Computed values

vitreous Al3O3N, reaction Al-O + HCl → Al-Cl + H-O of one molecule with one Al-O bond, one typical site, r(Al–O) = 1.72 Å, CN of attacked Al = 3 O + 1 N, CN of leaving O = 3 Al, θ(Al–O–Al) = 109°, 144° from the reacting bond by r2SCAN+rVV10 (remark: a learned potential made the glass) => theoretical supercell bandgap at the Γ point prior to insertion of the molecule 3.76 eV
vitreous Zr2Al2O7, reaction Al-O + H2 → Al-H + H-O of one molecule with one Al-O bond, one bond selected for low product energy, r = 1.81 Å, CN(attacked Al) = 5 O, CN(leaving O) = 2 Al + 1 Zr, angles to the bond at the leaving atom 104° and 136° by PBE0-D3(BJ) on r2SCAN+rVV10 geometries (remark: a learned potential made the glass; the attacked bond doesn't fully break) => theoretical E_LUMO − E_HOMO at Γ for the TS cell 5.95 eV, theoretical band gap Eg of the simulation cell (Γ point, product) 5.51 eV
vitreous Si4O5N2, reaction Si-N + HCl → Si-Cl + H-N of one molecule with one Si-N bond, one typical site, r(Si–N) = 1.71 Å, CN of attacked Si = 1 O + 3 N, CN of leaving N = 3 Si, θ(Si–N–Si) = 113°, 119° from the reacting bond by r2SCAN+rVV10 (remark: a learned potential made the glass; the highest of 2 saddles; the attacked bond doesn't fully break) => theoretical E_LUMO − E_HOMO at Γ for the TS cell 3.96 eV
non-crystalline sp² BN, reaction B-N + HBr → B-Br + H-N of one molecule with one B-N bond, one 1.48 Å bond screened for low product energy, nearest neighbours 3 N for the attacked B and 3 B for the leaving N, whose remaining bonds lie 102° and 143° from this one by PBE0-D3(BJ) on r2SCAN+rVV10 geometries (remark: the glass is a bond-switching model) => theoretical supercell bandgap at the Γ point prior to insertion of the molecule 4.21 eV
non-crystalline SiC hydrogenated to 42 at.% H (cell formula Si40C44H60), reaction Si-Si + HBr → Si-Br + H-Si of one molecule with one Si-Si bond, one typical site, d(Si–Si) = 2.39 Å, attacked Si coordination 1 H + 2 C + 1 Si, leaving Si coordination 2 C + 2 Si, angles to the bond at the leaving atom 95°, 115°, 130° by PBE0-D3(BJ) on r2SCAN+rVV10 geometries (remark: the glass is a bond-switching model) => theoretical supercell bandgap at the Γ point prior to insertion of the molecule 4.35 eV, theoretical Γ-point band gap of the supercell in the pre-reaction complex 4.37 eV, theoretical band gap Eg of the simulation cell (Γ point, product) 4.54 eV
Si30C10O55H30 supercell representing OSG (SiCOH) with 1 terminal methyl per 3 Si, reaction Si-CH3 + CH3OH → Si-OCH3 + CH4 of one molecule with one Si-CH3 bond, one bond chosen as typical, d = 1.83 Å, attacked Si: O 1.61/1.62/1.64 Å, C 1.83 Å, leaving C: 3 H + 1 Si, at 110/111/112° to the bond by r2SCAN+rVV10 (remark: the glass is a bond-switching model) => theoretical supercell bandgap at the Γ point prior to insertion of the molecule 6.20 eV, theoretical Γ-point band gap of the supercell in the pre-reaction complex 5.22 eV, theoretical E_LUMO − E_HOMO at Γ for the TS cell 5.41 eV, theoretical band gap Eg of the simulation cell (Γ point, product) 5.92 eV
amorphous SiO2 with one OH group to six Si (modelled as Si36O75H6), reaction Si-O + H2S → Si-SH + H-O of one molecule with one Si-O bond, at one 1.61 Å bond picked as typical, with the attacked Si bonded to 4 O, and the leaving O to 2 Si at an angle of 156° to the bond by r2SCAN+rVV10 (remark: the glass is a bond-switching model) => theoretical supercell bandgap at the Γ point prior to insertion of the molecule 6.12 eV, theoretical Γ-point band gap of the supercell in the pre-reaction complex 4.33 eV, theoretical E_LUMO − E_HOMO at Γ for the TS cell 5.42 eV, theoretical band gap Eg of the simulation cell (Γ point, product) 4.81 eV
CH2-bridged OSG (SiCOH) with CH2 at 25% of the bridging sites (modeled as Si32C16O48H32), reaction Si-C + H2S → Si-SH + H-C of one molecule with one Si-C bond, single site chosen for a low-energy transition state: bond length 1.85 Å, Si under attack with 2 O and 2 C neighbors, departing C with 2 H and 2 Si neighbors and angles to the bond of 106°, 111° and 114° by r2SCAN+rVV10 (remark: the glass is a bond-switching model) => theoretical supercell bandgap at the Γ point prior to insertion of the molecule 5.50 eV, theoretical Γ-point band gap of the supercell in the pre-reaction complex 5.47 eV, theoretical E_LUMO − E_HOMO at Γ for the TS cell 4.31 eV, theoretical band gap Eg of the simulation cell (Γ point, product) 5.19 eV